{"formula": "underdense amorphous InGaZnO4 of density 4.75 g/cm³", "case": "O atom (bonded to 2 Ga and 1 Zn; 2.77 Å from the defect) at an O vacancy holding two H (charge 0; as two H on metals; the missing O was bonded to 2 In and 1 Ga; nearest metals Ga at 1.7 Å, In at 2.0 Å, In at 2.4 Å, Ga at 3.3 Å and Zn at 3.8 Å)", "xc": "r²SCAN", "remark": "not checked against measurements; a learned potential made the glass; with the core hole its sign may differ", "initial-state O 1s binding-energy shift (relative to its element's mean in the defect-free film) [eV]": 0.33, "initial-state O 1s binding-energy shift (relative to the same atom without the defect) [eV]": 0.11}